Computed values

Within DFT-LDA, Sn3SeO6 (#2) (+0.8% biaxial strain in the (001) plane) (remark: doubtful) is found to have a reciprocal of the direction-averaged inverse hole effective mass of 2.299 m_0. Pb2FeCoO6 (#225) (at 4 GPa) was studied in PET-OMat-S (machine-learned potential), where its volume equals 11.4 A^3/atom. Within DFT (PBEsol), LuWAs3 (R-3c) is found to have a ΔE_f of -0.19 eV atom⁻¹. GeZrO3 (#87) (at 0.5 GPa) was studied in HSE06@PBE, where its theoretical smallest valence-to-conduction band gap at the same k-point equals 2.947 eV.